Calculated properties

AlBAs2 in P-4m2, (100) surface, 5.5 Å film
functional: HSE
theoretical band gap: 0.00 eV

monoclinic Ru$_2$Rh$_3$Pt$_4$ in C2/m, (100) surface, 10.9 Å thin film
functional: GGA-PBEsol
theoretical band gap: 0.00 eV

tetragonal Mg$_4$MnSTe$_4$ in I$\bar{4}$, (100) surface, 4.9 Å thin film
functional: HISS
theoretical band gap: 2.41 eV

monoclinic SnGe$_4$C in Cm, (010) surface, 3.8 Å thin film
functional: HSE
theoretical band gap: 1.16 eV

rhombohedral NaMnCl$_3$ in R$\bar{3}$, (10$\bar{1}$1) surface, 5.4 Å thin film
functional: PBEsol+DMFT
theoretical band gap: 5.12 eV

orthorhombic Cd$_3$S$_2$Te in Imm2, (100) surface, 8.5 Å thin film
functional: r²SCAN
theoretical band gap: 2.02 eV

rhombohedral TiTa$_2$Ru$_4$Al in R$\bar{3}$m
functional: HISS
theoretical band gap: 0.00 eV

Fe4PtNi in Pmmm, (110) surface, 8.3 Å film
functional: r²SCAN
theoretical band gap: 0.00 eV

MoRh5Ga4 in P4/mmm
functional: N12
theoretical band gap: 0.00 eV

trigonal RuCo$_2$Ag in P3m1, (11$\bar{2}$0) surface, 5.3 Å thin film
functional: r2SCAN+rVV10
theoretical band gap: 0.00 eV

RbIF, (101) surface slab, thickness ≈ 8 Å, indices referred to the ordered cell
functional: HSE
theoretical band gap: 2.65 eV

Y3Au2Ge4 in C2/m, (010) surface, 8.7 Å film
functional: GGA-PBEsol
theoretical band gap: 0.00 eV

trigonal Al$_4$P$_3$As in P3m1, (11$\bar{2}$0) surface, 5.8 Å thin film
functional: HSE
theoretical band gap: 1.94 eV

cubic ScZrZn$_2$ in Fm$\bar{3}$m
functional: LDA
theoretical band gap: 0.00 eV

monoclinic BiSbSeTe$_2$ in Cm
functional: r2SCAN+D4
theoretical band gap: 0.31 eV

monoclinic Rb$_4$K$_2$AsP in C2/m
functional: r²SCAN
theoretical band gap: 0.35 eV